1. V11Ge8 (space group Pnma), (100) surface: RPBE DFT-RPBE adsorption energy E_ads of H -0.74 eV